crystal	space group	case	method	remark	result
clean Ir(111) single-crystal surface	-	ordered monolayer of the thiol C11H24S (R-SH → RS* + ½ H2, R = undecyl), areal density 4.49 nm⁻², 2-molecule supercell	optB88-vdW on rev-vdW-DF2 geometries	not checked against measurements; a thicker slab probably binds a little more strongly	average reaction energy per adsorbate (uncoated surface and gas as reference, negative = favourable) -2.87 eV
gaseous ZrCl3	-	name: zirconium trichloride	binary-encounter-Bethe (BEB) theory on G0W0 levels//ωB97X-D3(BJ)	not checked against measurements	maximum total electron-impact ionization cross section 14.7 Å²; electron energy at the ionization cross section maximum 68 eV
diamond cubic Si	-	complex formed by oxygen in an interstitial position and a substitutional gold impurity, overall spin moment 1 μB when the defect charge is 0, 0 μB when it is -1	r²SCAN	such barriers missed their lab check, and real ones can be far lower	classical e⁻ capture barrier (CCD curve crossing, q$_{initial}$ = 0) 0.04 eV; Marcus electron-capture barrier, q = 0 0.04 eV; E$_b$ (Marcus), hole capture, q = -1 0.45 eV
a free-standing (110) film of 8 cation layers cut from monoclinic (P21/c) Hf0.5Zr0.5O2	-	Hf and Zr in alternate planes, with 1 × (O added as a peroxide) on each face per 38 Å² cell	HSE06 on r2SCAN+rVV10 geometries	not checked against measurements	surface formation energy (mean of both faces, relative to the crystal and free O2 at 0 K) 1.6 J m⁻²; energy with respect to the bulk monoclinic (P21/c) phase and isolated O$_2$ at 0 K 475.8 meV per cation; energy of the parent bulk crystal relative to the bulk monoclinic (P21/c) phase 0.1 meV per cation; E$_{ads}$ per O bound as peroxide (vs. bare film + O$_2$, negative if favorable) 0.374 eV; size of the vacuum-level shift from one face to the other 0.08 eV; change in ionization potential relative to the bare film (from the bulk VBM, averaged over both surfaces) 0.48 eV
inward diffusion of Cl at the Al-terminated gamma-TiAl(110) surface	-	indices of the four-atom cell, 1.5 Cl atoms/nm², from its most stable site up to 2.15 Å deep to that 2.15 to 5 Å deep	RPBE + harmonic transition-state theory on rescaled rev-vdW-DF2 geometries and vibrations	not checked against measurements; metastable, as a structure with a displaced host atom lies lower; a lower minimum on the outer side makes the barrier from there higher; the saddle leads to a state with a displaced host atom	lg(k/s⁻¹) at 200 °C -6.8; lg(k/s⁻¹) at 300 °C -3.3; lg(k/s⁻¹) at 400 °C -0.8
H$_2$* → 2H* step on Ru(0001) precovered with methylcyclopentadienyl (MeCp) at 2.5 per nm²	-	surface cell area 1.59 nm²	RPBE//rev-vdW-DF2	not checked against measurements; an adsorbed state may be short-lived	ΔE$_{rxn}$ (species adsorbed separately) -0.80 eV
monoclinic ZrO$_2$	P2$_1$/c	osmium-for-zirconium substitution, charge +2, spin 1, about C1 symmetry, nucleus: O with 1 Os at 1.88 Å and 2 Zr at 2.24 to 2.29 Å, 1.88 Å from the atom with the most spin	r2SCAN on HSE06 geometries	-	¹⁷O quadrupolar coupling constant C$_Q$ -5.02 MHz; N↑ − N↓ in the atom's Voronoi cell 0.147 electrons
the reaction SiH4* → SiH3* + H* on Si-terminated tetragonal WSi2(112) precovered with 4.0 N(CH3)2 per nm²	-	1.24 nm² cell	harmonic transition-state theory on RPBE//rev-vdW-DF2	-	log10 k$_b$ (s⁻¹ per site, unit coverages) at 300 °C 0.2; log10 γ (reaction probability per gas-phase collision with the surface, no blocking by the layer, 300 °C) -16.0
bare NiSi(010), in the setting Pnma, whose b is the shortest axis	-	C atom (bonded to 3 H and B, and to Si of the surface) of intact adsorbed BMe3, coverage 0.89 per nm²	PBEsol ΔSCF on r2SCAN+rVV10 geometries	not checked against measurements; the thin slab distorts; the surface is metastable, as it has a lower form	core-level C 1s binding-energy shift (relative to C bonded to 3 H and B in gaseous BMe3, after adding the adsorbate-free surface's work function) -0.79 eV
clean Ni(111) single-crystal surface	-	ordered monolayer of the alkyne C14H26 (R-C≡CH → RCC* + ½ H2, R = dodecyl), areal density 4.81 nm⁻², 1-molecule supercell	optB88-vdW on rev-vdW-DF2 geometries	not checked against measurements	average reaction energy per adsorbate (uncoated surface and gas as reference, negative = favourable) -3.01 eV
zinc-blende SiGe	F-43m	palladium-for-silicon substitution, an ordered alloy, charge +2, atom: Si with 4 Ge at 2.39 to 2.42 Å, 3.9 Å from the defect	r2SCAN ΔSCF	such values missed their lab check; one k-point can split like atoms by about 0.3 eV; the frozen core may make Si's shifts 10 to 20% too large	initial-state Si 2p binding-energy shift with respect to the pristine crystal 0.45 eV
hydroxylated monoclinic HfO2(-111), with 2.3 terminal OH and 2.3 bridging OH per nm²	-	surface O atom (bonded to H and Hf, and to Zn of the adsorbate; 0.2 Å above the adsorbate-free surface's top heavy atom) beside the adsorbed product of the step O-ZnEt* + H2O → O-Zn(OH)* + C2H6 (earlier: ZnEt2 binds at O-H and loses Et as C2H6), coverage 0.76 per nm²	PBEsol ΔSCF on r2SCAN+rVV10 geometries	its lab check passed, but had no case like this; the product may have lower forms	O 1s core-level binding energy (CLBE, from the surface's pre-adsorption vacuum level, aligned to one measured peak) 537.43 eV; O 1s BE shift from the substrate signal 2.08 eV
Ru impurity in a Σ7 [-111](321) symmetric tilt boundary of FCC Rh	-	solute coverage 1.23 atoms/nm²	GGA-PBEsol	the same calculation in r2SCAN missed its lab check	strongest-binding-site segregation energy, relative to the most stable site in bulk Rh (negative if bound) -0.03 eV
NH$_2$/NH-terminated β-Si$_3$N$_4$(0001) (6.0 NH$_2$/nm², 6.0 NH/nm²)	-	etch step (*N)2(*NH)Si(OCH3) + HF(g) + H2O(g) → (*N)2(*NH)SiF + CH3OH(g) + H2O(g) (HF replacing OCH3, with H2O as the proton's relay), 1.50 nm² surface cell	transition-state theory on HSE06-D3(BJ)//r2SCAN+rVV10	r2SCAN+rVV10 missed its lab check on barriers; a lower path may exist; a proton is already shared or passed in the adsorbed state	log10 k (k in s⁻¹, reaction from the adsorbed state, 25 °C) -22.7; log10 k (k in s⁻¹, reaction from the adsorbed state, 250 °C) -8.3; log10 k (k in s⁻¹, reaction from the adsorbed state, 600 °C) -0.7
beryllium and titanium co-doped AlN, hexagonal BN-like polymorph with planarity enforced, 12.5% and 12.5% of cation sites respectively	-	fully relaxed, single Al$_{36}$Be$_6$Ti$_6$N$_{48}$ SQS	r²SCAN	not checked against measurements	unit-cell edge length a 3.273 Å; unit-cell dimension along the c axis 4.196 Å
the transition state of the gas-phase abstraction Sc(Me-amd)Cp2 + CH3 → Sc(CH3NC(CH2)NCH3)Cp2 + CH4	-	doublet path; Me-amd: N,N'-dimethylacetamidinate	ωB97X-D3(BJ)	-	d(C–H) of the breaking bond 1.30 Å; C-H Mayer bond order (breaking bond) 0.55; d(C–H) of the forming bond 1.39 Å; BO_Mayer(C–H) of the forming bond 0.50
Ru in place of Ti at the coincidence-lattice heterointerface of C54 TiSi$_2$(001) and body-centred cubic Ta(110)	-	area per solute atom 1.18 nm², surface unit cell ratio 6:15, rotation angle 10.7°, Ta strain 1.6% and 0.2%, axis convention a < b < c	RPBE	the same calculation in r2SCAN missed its lab check; an idealized interface, with no sites tried inside the Ta; the conductor would break within itself first	Rice-Wang change in work of separation per solute atom, solute on the Ta fracture surface (negative if embrittling) 1.46 eV
I-doped CdTe (F-43m, 4.5×10²⁰ cm⁻³, 3.12% of Te sites substituted)	-	periodically repeated neutral impurity, at the pure host's r2SCAN+rVV10 lattice constants, SOC not included	HSE06 on r2SCAN geometries	this method missed its lab check	Burstein–Moss shift of the undoped host at the same electron concentration in the rigid-band approximation 1.142 eV; Drude effective mass of the dopant-free host with as many conduction electrons, modelled with rigid bands 0.342 m_0; unscreened free-carrier plasma energy from rigid filling of the undoped host's conduction bands to the same electron concentration 1.35 eV
a shorted capacitor of polar (Pca21) Hf0.5Zr0.5O2 (111) between Rh(111) electrodes	-	6 cation planes thick, ordered alloy, fcc Rh strained to fit the film, abrupt single-domain model, polarization counted from cubic fluorite, with 1/2 N added for each outermost cation at its top interface, polarized away from the top interface	r2SCAN+rVV10	not checked against measurements	n-type Schottky barrier shift at the top interface with respect to the stoichiometric case 0.60 eV
Ta$_2$Si	I4/mcm	freestanding 1.03-nm-thick (100)-oriented thin film, 10-atomic-layer slab, Si termination on both surfaces, 300 K, current ∥ [010]	PBEsol + non-self-consistent spin-orbit coupling on rescaled r2SCAN geometries	not checked against measurements	conductance per unit width in the ballistic limit (Fermi energy shifted by -0.2 eV) 4.05 G₀/nm; conductance per unit width in the ballistic limit (Fermi energy shifted by -0.1 eV) 3.72 G₀/nm; conductance per unit width in the ballistic limit (Fermi energy shifted by +0.1 eV) 3.42 G₀/nm; conductance per unit width in the ballistic limit (Fermi energy shifted by +0.2 eV) 4.05 G₀/nm
reaction 2 Ni(dmap)2(g) + 7 Al(CH3CH(CH2)CH3)3(g) → Ni2Al3(s) + 4 Al(CH3CH(CH2)CH3)2(dmap)(g) + 13 CH3C(CH2)CH3(g) + 13/2 H2(g)	-	dmap: 1-dimethylamino-2-propoxide	RPBE//rev-vdW-DF2	this method missed its lab check, putting depositions too far uphill	ΔE$_{rxn}$ (electronic) -4.16 eV; Gibbs reaction energy at 200 °C, all gases at 1 bar each -15.89 eV; Gibbs reaction energy at 300 °C, all gases at 1 bar each -17.96 eV; Gibbs reaction energy at 400 °C, all gases at 1 bar each -20.04 eV
clean (111) facet of Cu$_2$O	-	etch step HCl(g) → Cl (on 1 Cu) + H (on 1 O), with the surface's Cu-Cu formed, and Cu-Cu parted (HCl splitting its H-Cl bond, starting over Cu and O), 1.24 nm² surface cell	r2SCAN+rVV10	the surface is metastable, as it has a lower form	ZPE correction to ΔE$_{rxn}$ (product relative to separated reactants) 0.14 eV
boron-doped TiO$_2$ in the rutile phase (3 B replacing Ti, 1 B interstitial, 12-f.u. cell)	-	most stable of the configurations tested, unstressed, P1 space group	DD-PBE0 on r2SCAN+rVV10 geometries	not checked against measurements; the rutile cell is partly reconstructed; the rutile cell can't hold a distortion that may lower it	theoretical energy gap 3.9 eV
SiH$_3$ adsorbed on silicon-terminated Mo$_3$Si(110) after deposition of 8.9 at./nm² of silicon	-	surface cell area 1.35 nm²	r2SCAN+rVV10//rev-vdW-DF2	the same calculation in rev-vdW-DF2 missed its lab check on clean surfaces	formation energy referenced to gas-phase SiH$_4$ and H$_2$ -0.87 eV; ΔE$_{ads}$ relative to the clean surface (positive = weaker adsorption) 0.45 eV